## Y2ScGaN4 (C2/m), (010) surface, 8.1 Å film
DFT-r2SCAN results
mean nearest-neighbour (NN) spacing: 2.072 Å
separation of the film's two opposite outermost atomic planes: 7.280 Å
shortest interatomic distance: 1.775 Å

## enargite-type Cu₃PSe₄, Co_Cu center (site 2 of 2), 1 of 12 replaced
r2SCAN+rVV10 results
total magnetic moment per cell: 2 μB
maximum local spin moment: 1.858 μB

## Ti₅Al₂C₃ MAX phase, Sb_Ti center (site 3 of 3), 1 of 20 replaced
DFT-HSE06 results
near-Fermi-level density of states (DOS, window half-width ≈ 0.4 eV): 0.269 states/eV per atom

## Ge₆SSe₃Te₂ (P3m1, No. 156), Bi_Te center (site 2 of 2), 1 of 6 replaced
PET-OMAD-S (machine-learned potential) results
substitutional energy: 0.9 eV

## ScMo₂Al₄ (I4/mmm, No. 139)
PET-OMAD-S (machine-learned potential) results
V/N: 16 Å³/atom

## Sn6Ge7Si3 (Pm), neutral Sn-on-Ge antisite (site 2 of 7), 32-atom cell
r2SCAN0 results
calculated widest gap in the density of states around E_F: 0.472 eV
calculated HOMO-LUMO gap: 0.472 eV

## La2CoSi (R3m), (11-20) surface, 4.0 Å film
HISS results
near-Fermi-level density of states (DOS, window half-width ≈ 0.2 eV): 0.585 states/eV per atom

## RuAl₆Si₂ (P31m, No. 157), V_Si⁰ center, periodic cell with 27 atoms
DFT-r2SCAN results
mean radial shift ⟨Δr⟩ of the defect's first neighbours (negative if inward): -0.002 Å
maximum change in position of a host atom: 0.143 Å

## Li₂RaGeSe₄ (I-42m, No. 121)
N12-SX results
calculated band gap: 2.5 eV

## Nb2W2S5Se3 (Pm)
HSE12s results
near-Fermi-level density of states (DOS, window half-width ≈ 0.4 eV): 0.369 states/eV per atom

## Bi₂O₂Se (100) (C2/c, No. 15), d_slab = 8.3 Å
DFT-PBEsol results
calculated band gap: 1.6 eV

## La₂MoO₆ (P2₁/c, No. 14), Laᵢ⁰ center, periodic cell with 36 atoms
DFT-r2SCAN results
total magnetic moment per cell: 1 μB
maximum local spin moment: 0.526 μB

## Ti4CuAg5 (Amm2)
DFT-HSE06 results
heat of formation: 0.1 eV per atom

## Ca₂ZnNAs (100) (P2₁/m, No. 11), d_slab = 6.3 Å
SevenNet-0 (machine-learned potential) results
E_surf: 0.6 J/m2

## Ni₉In₂Sb (P4/mmm, No. 123), V_In⁰ center, periodic cell with 48 atoms
DFT-r2SCAN results
near-Fermi-level density of states (DOS, window half-width ≈ 0.4 eV): 0.753 states/eV per atom
degree of spin polarisation around E_F: -37.52 %
total magnetic moment per cell: 8.15 μB
maximum local spin moment: 0.560 μB

## L12 Fe₃Ga (Pm-3m, No. 221)
PBEsol+DMFT results
largest long-lived d-shell local moment in the paramagnetic state: 1.761 μB
largest equal-time local magnetic moment of any d shell: 2.318 μB

## La₄Co₂Si₃Ge (Cm, No. 8)
DFT-PBEsol results
V/N: 22 Å³/atom

## ZrRuSi (Cc, No. 9), Ru_Zr⁰ center (11-fold site), periodic cell with 36 atoms
DFT-HSE06 results
remark: doubtful: the average over energy may be far from the value at the Fermi level itself, and can even change the other way
near-Fermi-level density of states (DOS, window half-width ≈ 0.4 eV): 0.282 states/eV per atom

## Bi₃GaS₃Te₂Se (Pm, No. 6)
rev-vdW-DF2 results
ΔE_mix vs. Pm Bi₃GaS₃Te₃ and Pm Bi₃GaS₃Se₃: 0.325 meV/atom

## ZrTi₄NbN₆ (P3m1, No. 156), Zr_Ti⁰ center (site 1 of 4), periodic cell with 48 atoms
DFT-r2SCAN results
mean radial shift ⟨Δr⟩ of the defect's first neighbours (negative if inward): 0.067 Å

## MgS₂C₂O₆F₆ (R-3, No. 148)
rVV10 results
stiffness matrix element C33: 37.11 GPa
stiffness matrix element C44: 7.94 GPa
ν (Hill average): 0.191

## AuAg₄In, thin (100)-oriented layer, around 13 Å in thickness, indices relative to the ordered structure's axes
DFT-r2SCAN results
calculated band gap: 0.0 eV

## Pt4ZnAl3 (I4/mmm)
DFT-HSE06 results
calculated band gap: 0.0 eV

## Mg6MnO8 (Fm-3m)
DD-RSH-CAM results
calculated widest gap in the density of states around E_F: 5.752 eV
calculated HOMO-LUMO gap: 5.752 eV
maximum local spin moment: 3.032 μB